Computed values

When intermetallic Pt2NiGa (#123) is calculated with r2SCAN meta-GGA, the logarithmic derivative of the magnetic moment with respect to volume is 1.16 and the bulk modulus under hydrostatic loading is 222 GPa. When intermetallic Ca2Pt2In (#15) is calculated with r2SCAN meta-GGA, the bulk modulus K is 77 GPa. We ran r2SCAN+rVV10 on Al(NO3)(SeO4)·7H2O (P-1) and found that its ⟨V_Bader⟩(N) is 5.4 Å^3, its ⟨V_Bader⟩(H) is 1.6 Å^3, its ⟨V_Bader⟩(Al) is 3.1 Å^3, its ⟨V_Bader⟩(Se) is 8.7 Å^3 and its ⟨V_Bader⟩(O) is 16.7 Å^3. We ran r2SCAN meta-GGA on SrLaAu2 (Fm-3m) and found that its ⟨V_Bader⟩(Sr) is 18.5 Å^3, its ⟨V_Bader⟩(La) is 23.5 Å^3 and its ⟨V_Bader⟩(Au) is 32.8 Å^3. When intermetallic YRhBi2 (#129) is calculated with r2SCAN+rVV10, the CIE 1976 lightness is 78, the color coordinate a* is 1, the CIELAB b* (+ yellow, − blue) is 5 and the chroma in the CIE L*a*b* colour space is 5. We ran r2SCAN shifted to the HSE06 gap on thallium cadmium fluoride (#161) and found that its long-wavelength index of refraction is 1.77, its clamped-ion dielectric permittivity ε(∞) is 3.13, its n at 589 nm is 1.80, its Δn (long-wavelength limit) is 0.005, its Δn at 589 nm is 0.005 and its reciprocal dispersive power is 32. When Rb2AsF5 (#63) is calculated with r2SCAN meta-GGA, the mean atomic volume is 18 Å³ per atom. When Y2PCl2 (#164) is calculated with r2SCAN+rVV10, the Y 4d orbital occupancy per atom is 1.9, the EF-referenced center of mass of the occupied Y 4d partial DOS is -3.84 eV, the P 3p orbital occupancy per atom is 3.9, the EF-referenced center of mass of the occupied P 3p partial DOS is -3.53 eV, the Cl 3p orbital occupancy per atom is 5.4 and the EF-referenced center of mass of the occupied Cl 3p partial DOS is -5.84 eV. When vanadium molybdenum silicide (VMo2Si) (#131) is calculated with r2SCAN meta-GGA, the formation energy is -0.4 eV/atom. We ran r2SCAN+rVV10 on C17H12N2O4 (#2) and found that its minimum C–H interatomic distance is 1.08 angstrom, its minimum C–O interatomic distance is 1.21 angstrom, its minimum O–N interatomic distance is 1.22 angstrom, its minimum C–N interatomic distance is 1.32 angstrom and its NN C–C separation is 1.36 angstrom. We ran r2SCAN+rVV10 on Rb2Cd2Te2S (C2/m) and found that its electron effective mass along the b axis is 0.20 m₀, its electron effective mass m* along a direction tilted 8° from the reciprocal axis a* is 0.27 m₀ and its electron effective mass along a direction 8° from [001] is 0.47 m₀. We ran r2SCAN meta-GGA on intermetallic VW (#65) and found that its volume-specific absorption cross-section σ_abs/V of a small sphere in H₂O (400–700 nm) is 12 μm²/μm³ and its volume-specific absorption cross-section σ_abs/V of a small sphere in H₂O (700–1350 nm) is 4.6 μm²/μm³. When vanadium cobalt phosphide (VCoP2) (#26) is calculated with r2SCAN meta-GGA (remark: With all its spins parallel, the crystal lies 3.1 meV per spin above this order in r2SCAN, which is far less than in the model. So its spins don't follow the model, and none of these values can be relied on), the asymptotic Curie temperature is -116 K. When titanium niobium boride (Ti3Nb2B6) (#65) is calculated with r2SCAN meta-GGA, the principal EFG component Vzz at the Nb site is -3.90 ×10²¹ V/m², the Nb quadrupolar asymmetry parameter ηQ is 0.79, the size of the Nb NMR quadrupolar coupling CQ is 30.2 MHz and the highest-frequency Nb NQR line is 4.77 MHz. When Zr2Pd2Cu2InGa (P-4m2) is calculated with r2SCAN meta-GGA, the density of states at the Fermi level is 0.35 per eV per atom. When intermetallic RhPd3Cu2 (#123) is calculated with r2SCAN meta-GGA, the CIE 1976 lightness is 86, the color coordinate a* is 0.00, the CIELAB b* (+ yellow, − blue) is 4 and the chroma in the CIE L*a*b* colour space is 4. When vanadium platinum nitride (V2PtN) (#194) is calculated with r2SCAN meta-GGA, the size of the spin moment per vanadium atom with spin-orbit interaction included is 0.35 Bohr magnetons. We ran r2SCAN+U shifted to the HSE06 gap on Fe11Ga13O32 (P-1) and found that its long-wavelength index of refraction is 2.17, its clamped-ion dielectric permittivity ε(∞) is 4.70, its n at 589 nm is 2.05, its Δn (long-wavelength limit) is 0.259, its Δn at 589 nm is 0.261 and its direct absorption onset at α = 1 μm⁻¹ is 1.11 eV. We ran r2SCAN meta-GGA on Hf6NiP2 (P-62m) and found that its formation energy is -0.8 eV/atom. We ran r2SCAN meta-GGA on intermetallic YMg2CuAu4 (#166) and found that its Y 4d partial density of states at the Fermi level per eV per Y atom is 0.86, its Cu 3d partial density of states at the Fermi level per eV per Cu atom is 0.087 and its Au 5d partial density of states at the Fermi level per eV per Au atom is 0.060. When copper indium fluoride (Cu2InF8) (#97) is calculated with r2SCAN meta-GGA, the magnetisation μ0M is 0.086 T and the spin polarization ratio at the Fermi level is 100 %. When intermetallic BaNi2Al2 (#129) is calculated with r2SCAN meta-GGA, the intensity reflection coefficient at 450 nm is 45 %, the intensity reflection coefficient at 550 nm is 56 %, the intensity reflection coefficient at 633 nm is 62 % and the intensity reflection coefficient at 650 nm is 62 %. We ran r2SCAN meta-GGA on intermetallic YbMgGa4 (#187) and found that its density of states at the Fermi level is 0.22 per eV per atom. We ran r2SCAN meta-GGA on intermetallic YAgZnAl (#216) and found that its Y 4d orbital occupancy per atom is 2.7, its EF-referenced center of mass of the occupied Y 4d partial DOS is -2.77 eV, its Ag 4d orbital occupancy per atom is 9.7, its EF-referenced center of mass of the occupied Ag 4d partial DOS is -5.79 eV, its Zn 3d orbital occupancy per atom is 9.9 and its EF-referenced center of mass of the occupied Zn 3d partial DOS is -7.89 eV.